Computed values

formula; symmetry; system; method; remark; result; experiment
SbI2; -; sheet; PBEsol; -; average DOS within approximately ±0.2 eV of the Fermi level 0.449 states/eV per atom; -
TiHf2CN2; Imm2, orthorhombic; +2.25% biaxial strain in the (001) plane, other dimensions held; LDA; -; average DOS within approximately ±0.2 eV of the Fermi level 0.338 states/eV per atom; -
fcc iridium; -; at 4 GPa; PBEsol; -; "average DOS within approximately ±0.2 eV of the Fermi level 0.899 states/eV per atom; Fermi-surface average of v_F 8.050 10⁵ m/s"; -
NiRu2; C2/m, monoclinic; -1.5% biaxial strain in the (001) plane; PBEsol; -; "average DOS within approximately ±0.2 eV of the Fermi level 1.160 states/eV per atom; energy difference ΔE with respect to the unstrained lattice 9.125 meV per atom; direction-averaged in-plane stress σ_ip (positive for tension) -7.855 GPa"; -
Ta2HfC2Si; P-3m1, trigonal; -; RPBE+SOC; -; average DOS within approximately ±0.2 eV of the Fermi level 0.566 states/eV per atom; -
indium phosphide; P-6m2, hexagonal; -; vdW-DF-cx; -; "average DOS within approximately ±0.2 eV of the Fermi level 0.499 states/eV per atom; Fermi-surface average of v_F 8.385 10⁵ m/s; G_H 22.91 GPa; E_VRH 61.43 GPa; total energy per atom referenced to the wurtzite (B4) structure 329.8 meV per atom"; InP (F-43m): shear modulus = 33 GPa, Young's modulus = 95 GPa (polycrystal)
SnIn2CdO6; P-6m2, hexagonal; -; PBEsol; -; average DOS within approximately ±0.2 eV of the Fermi level 0.090 states/eV per atom; -
CuW; R-3m, rhombohedral; -2.25% biaxial strain in the (0001) plane; PBE; -; "average DOS within approximately ±0.2 eV of the Fermi level 0.589 states/eV per atom; Fermi-surface average of v_F 6.153 10⁵ m/s; energy difference ΔE with respect to the unstrained lattice 26.83 meV per atom; direction-averaged in-plane stress σ_ip (positive for tension) -13.80 GPa"; -
TiNb; Pmm2; -; BLYP; -; average DOS within approximately ±0.2 eV of the Fermi level 1.526 states/eV per atom; -
NbTiN2; P4/mmm, tetragonal; -; PBE; -; average DOS within approximately ±0.2 eV of the Fermi level 0.453 states/eV per atom; -
Ni2AuGe; Fm-3m; -; revPBE; -; "average DOS within approximately ±0.2 eV of the Fermi level 0.701 states/eV per atom; Fermi-surface average of v_F 4.974 10⁵ m/s"; -
Al2CoIr; P4/mmm, tetragonal; -; rSCAN; -; "average DOS within approximately ±0.2 eV of the Fermi level 0.201 states/eV per atom; Fermi-surface average of v_F 6.644 10⁵ m/s; DOS spin polarization near E_F 39.89 %; highest spin magnetic moment among all atomic sites 0.560 μB"; -
CrHfN; Cmmm, orthorhombic; -; PBEsol; -; "average DOS within approximately ±0.2 eV of the Fermi level 0.787 states/eV per atom; DOS spin polarization near E_F 12.06 %; highest spin magnetic moment among all atomic sites 0.818 μB"; -
fcc La; Fm-3m; -; r2SCAN; -; "average DOS within approximately ±0.2 eV of the Fermi level 1.841 states/eV per atom; Fermi-surface average of v_F 4.265 10⁵ m/s; G_H 10.27 GPa; E_VRH 26.66 GPa; elastic constant C11 30.59 GPa; elastic constant C12 17.70 GPa"; "C11 = 34.5 GPa (fcc, single crystal, 298 K, metastable fcc phase), C12 = 20.4 GPa (fcc, single crystal, 298 K, metastable fcc phase); La (P63/mmc): Young's modulus = 39 GPa (298 K); La (dhcp, P63/mmc): shear modulus = 14.9 GPa"
WNbS2Te2; P3m1, trigonal; +1% uniaxial strain along [1-100], other dimensions held; PBE+D3(BJ); -; "average DOS within approximately ±0.2 eV of the Fermi level 0.638 states/eV per atom; energy difference ΔE with respect to the unstrained lattice 0.994 meV per atom; uniaxial normal stress (compression negative) 1.503 GPa"; -
RuNbO4; Cmmm, orthorhombic; -1% biaxial strain in the (010) plane; PBE; -; average DOS within approximately ±0.2 eV of the Fermi level 0.658 states/eV per atom; -
SiIn; I-4m2, tetragonal; -; r2SCAN; -; "average DOS within approximately ±0.2 eV of the Fermi level 0.452 states/eV per atom; Fermi-surface average of v_F 10.48 10⁵ m/s"; -
Hf3Zr3C2N2; Pm; -; r2SCAN; -; average DOS within approximately ±0.2 eV of the Fermi level 0.532 states/eV per atom; -
Co2Ni2GeSi3; Pm; -3% biaxial strain in the (001) plane; PBEsol; -; average DOS within approximately ±0.2 eV of the Fermi level 0.391 states/eV per atom; -
body-centered cubic sodium; -; -; r2SCAN; -; "average DOS within approximately ±0.2 eV of the Fermi level 0.454 states/eV per atom; Fermi-surface average of v_F 10.96 10⁵ m/s"; -
molybdenum mononitride; P6_3/mmc, hexagonal; +1% biaxial strain in the (0001) plane; PBE+rVV10L; -; average DOS within approximately ±0.2 eV of the Fermi level 0.406 states/eV per atom; -
GaNaSSe; P3m1, trigonal; -; PBE+D3(BJ); -; average DOS within approximately ±0.2 eV of the Fermi level 0.582 states/eV per atom; -
ReSeTe; P-6m2; -; PBE; -; "average DOS within approximately ±0.2 eV of the Fermi level 0.831 states/eV per atom; DOS spin polarization near E_F 15.96 %; highest spin magnetic moment among all atomic sites 0.601 μB"; -
AuCu2Ag; P3m1, trigonal; -; r2SCAN; -; "average DOS within approximately ±0.2 eV of the Fermi level 0.271 states/eV per atom; Fermi-surface average of v_F 11.86 10⁵ m/s"; -
CoNi4Cu5; P-6m2; -0.75% biaxial strain in the (0001) plane; PBEsol; doubtful; "average DOS within approximately ±0.2 eV of the Fermi level 1.124 states/eV per atom; energy difference ΔE with respect to the unstrained lattice 2.201 meV per atom; direction-averaged in-plane stress σ_ip (positive for tension) -3.500 GPa"; -
NbTaN2; C2/m, monoclinic; -; LDA; -; average DOS within approximately ±0.2 eV of the Fermi level 0.191 states/eV per atom; -
CsCl-type ScMg; -; -; PBE; -; "average DOS within approximately ±0.2 eV of the Fermi level 1.228 states/eV per atom; Fermi-surface average of v_F 3.245 10⁵ m/s"; -
Ni2CoFe; Pmma, orthorhombic; +0.8% biaxial strain in the (001) plane; PBE; -; "average DOS within approximately ±0.2 eV of the Fermi level 0.704 states/eV per atom; DOS spin polarization near E_F -52.83 %; highest spin magnetic moment among all atomic sites 2.739 μB"; -
InGaNSb; P2221; -; PBE; -; average DOS within approximately ±0.2 eV of the Fermi level 0.381 states/eV per atom; -
AlBiO3; Pmm2, orthorhombic; -; LAK; doubtful; average DOS within approximately ±0.2 eV of the Fermi level 0.058 states/eV per atom; -
NiCoFe; P3m1, trigonal; -; RPBE; -; "average DOS within approximately ±0.2 eV of the Fermi level 1.204 states/eV per atom; Fermi-surface average of v_F 2.477 10⁵ m/s; DOS spin polarization near E_F -72.85 %; highest spin magnetic moment among all atomic sites 2.561 μB"; -
RhAl3; Pm-3m; +2% uniaxial strain along [111], other dimensions held; rev-vdW-DF2; -; "average DOS within approximately ±0.2 eV of the Fermi level 0.325 states/eV per atom; Fermi-surface average of v_F 6.265 10⁵ m/s; energy difference ΔE with respect to the unstrained lattice 3.181 meV per atom; uniaxial normal stress (compression negative) 3.341 GPa"; -